Computed values

[r2SCAN] Mg12Ga6Al (space group R-3): Drude plasma energy ħΩ_p = 5.31 eV, rms electron group velocity at E_F = 8.07 ×10⁵ m/s, product of resistivity and mean free path = 14.9 ×10⁻¹⁶ Ω m², minimum plasma energy ħω_p = 5.26 eV, plasma frequency along the direction where it is highest = 5.41 eV, ρλ along the most favorable axis = 14.2 ×10⁻¹⁶ Ω m²
[r2SCAN] Ta5Ru4Rh (space group P4/mmm): Drude plasma energy ħΩ_p = 5.00 eV, rms electron group velocity at E_F = 4.43 ×10⁵ m/s, product of resistivity and mean free path = 9.59 ×10⁻¹⁶ Ω m², minimum plasma energy ħω_p = 4.13 eV, plasma frequency along the direction where it is highest = 5.38 eV, ρλ along the most favorable axis = 8.69 ×10⁻¹⁶ Ω m²
[r2SCAN] BaCo2Ge2 (space group Fddd): Drude plasma energy ħΩ_p = 2.66 eV, rms electron group velocity at E_F = 3.41 ×10⁵ m/s, product of resistivity and mean free path = 25.2 ×10⁻¹⁶ Ω m², minimum plasma energy ħω_p = 1.87 eV, plasma frequency along the direction where it is highest = 3.27 eV, ρλ along the most favorable axis = 17.5 ×10⁻¹⁶ Ω m²
[r2SCAN] Ni3Sn2Se2 (space group R-3m): Drude plasma energy ħΩ_p = 3.43 eV, rms electron group velocity at E_F = 3.89 ×10⁵ m/s, product of resistivity and mean free path = 17.9 ×10⁻¹⁶ Ω m², minimum plasma energy ħω_p = 2.61 eV, plasma frequency along the direction where it is highest = 3.77 eV, ρλ along the most favorable axis = 14.8 ×10⁻¹⁶ Ω m²
[r2SCAN] Ca5AgAl2 (space group I4/mcm): Drude plasma energy ħΩ_p = 2.43 eV, rms electron group velocity at E_F = 3.06 ×10⁵ m/s, product of resistivity and mean free path = 27.5 ×10⁻¹⁶ Ω m², minimum plasma energy ħω_p = 2.30 eV, plasma frequency along the direction where it is highest = 2.67 eV, ρλ along the most favorable axis = 25.1 ×10⁻¹⁶ Ω m²
[r2SCAN] YMg2Pt3 (space group P4/mmm): Drude plasma energy ħΩ_p = 6.02 eV, rms electron group velocity at E_F = 9.31 ×10⁵ m/s, product of resistivity and mean free path = 13.3 ×10⁻¹⁶ Ω m², minimum plasma energy ħω_p = 4.99 eV, plasma frequency along the direction where it is highest = 6.47 eV, ρλ along the most favorable axis = 12.0 ×10⁻¹⁶ Ω m²
[r2SCAN] Y2ScIn2 (space group Immm): Drude plasma energy ħΩ_p = 2.90 eV, rms electron group velocity at E_F = 4.00 ×10⁵ m/s, product of resistivity and mean free path = 25.3 ×10⁻¹⁶ Ω m², minimum plasma energy ħω_p = 1.91 eV, plasma frequency along the direction where it is highest = 3.97 eV, ρλ along the most favorable axis = 15.1 ×10⁻¹⁶ Ω m²
[r2SCAN] BaSrSn4 (space group P2/m): Drude plasma energy ħΩ_p = 1.08 eV, rms electron group velocity at E_F = 5.28 ×10⁵ m/s, product of resistivity and mean free path = 246 ×10⁻¹⁶ Ω m², minimum plasma energy ħω_p = 0.70 eV, plasma frequency along the direction where it is highest = 1.27 eV, ρλ along the most favorable axis = 173 ×10⁻¹⁶ Ω m²
[r2SCAN] BaPd2Au (space group R-3m): Drude plasma energy ħΩ_p = 5.22 eV, rms electron group velocity at E_F = 9.17 ×10⁵ m/s, product of resistivity and mean free path = 16.6 ×10⁻¹⁶ Ω m², minimum plasma energy ħω_p = 2.53 eV, plasma frequency along the direction where it is highest = 6.14 eV, ρλ along the most favorable axis = 12.2 ×10⁻¹⁶ Ω m²
[r2SCAN] Mn3Pd12Sn (space group P4/mmm): Drude plasma energy ħΩ_p = 4.24 eV, rms electron group velocity at E_F = 3.60 ×10⁵ m/s, product of resistivity and mean free path = 12.2 ×10⁻¹⁶ Ω m², minimum plasma energy ħω_p = 3.85 eV, plasma frequency along the direction where it is highest = 4.42 eV, ρλ along the most favorable axis = 11.1 ×10⁻¹⁶ Ω m²
[r2SCAN] Ni2SnBi (space group Pmmn): Drude plasma energy ħΩ_p = 5.33 eV, rms electron group velocity at E_F = 5.83 ×10⁵ m/s, product of resistivity and mean free path = 11.3 ×10⁻¹⁶ Ω m², minimum plasma energy ħω_p = 4.34 eV, plasma frequency along the direction where it is highest = 6.33 eV, ρλ along the most favorable axis = 8.07 ×10⁻¹⁶ Ω m²
[r2SCAN] ZrV2Ga4 (space group I4/mmm): Drude plasma energy ħΩ_p = 1.97 eV, rms electron group velocity at E_F = 3.74 ×10⁵ m/s, product of resistivity and mean free path = 48.2 ×10⁻¹⁶ Ω m², minimum plasma energy ħω_p = 1.28 eV, plasma frequency along the direction where it is highest = 2.24 eV, ρλ along the most favorable axis = 37.3 ×10⁻¹⁶ Ω m²
[r2SCAN] La5PdZn4 (space group P4/mmm): Drude plasma energy ħΩ_p = 3.66 eV, rms electron group velocity at E_F = 3.98 ×10⁵ m/s, product of resistivity and mean free path = 16.5 ×10⁻¹⁶ Ω m², minimum plasma energy ħω_p = 3.02 eV, plasma frequency along the direction where it is highest = 3.94 eV, ρλ along the most favorable axis = 14.3 ×10⁻¹⁶ Ω m²
[r2SCAN] CoPdSb4 (space group P2/m): Drude plasma energy ħΩ_p = 3.64 eV, rms electron group velocity at E_F = 6.62 ×10⁵ m/s, product of resistivity and mean free path = 25.9 ×10⁻¹⁶ Ω m², minimum plasma energy ħω_p = 2.59 eV, plasma frequency along the direction where it is highest = 4.64 eV, ρλ along the most favorable axis = 16.3 ×10⁻¹⁶ Ω m²
[r2SCAN] Sr2Pt6BSb (space group R-3m): Drude plasma energy ħΩ_p = 3.50 eV, rms electron group velocity at E_F = 5.89 ×10⁵ m/s, product of resistivity and mean free path = 24.9 ×10⁻¹⁶ Ω m², minimum plasma energy ħω_p = 3.27 eV, plasma frequency along the direction where it is highest = 3.91 eV, ρλ along the most favorable axis = 19.7 ×10⁻¹⁶ Ω m²
[r2SCAN] LiZrP (space group I4/mmm): Drude plasma energy ħΩ_p = 3.89 eV, rms electron group velocity at E_F = 4.80 ×10⁵ m/s, product of resistivity and mean free path = 17.1 ×10⁻¹⁶ Ω m², minimum plasma energy ħω_p = 3.07 eV, plasma frequency along the direction where it is highest = 4.24 eV, ρλ along the most favorable axis = 14.1 ×10⁻¹⁶ Ω m²